Computed values

Crystal	System	Theory	Result
Hf$_{0.5}$Zr$_{0.5}$O$_{2}$ (Pca2₁)	(011) thin film under 0% biaxial strain, one quasirandom Hf$_{16}$Zr$_{16}$O$_{64}$ supercell	r2SCAN+rVV10	average Bader charge of Hf 2.73 e; average Bader charge of Zr 2.69 e; average Bader charge of O -1.36 e
HfO$_{2}$ (Pca2₁)	polar-phase (111) in-plane lattice, ε$_{∥}$ = +1%, this phase in its lowest-energy epitaxial orientation	r2SCAN+rVV10	average Bader charge of Hf 2.73 e; average Bader charge of O -1.37 e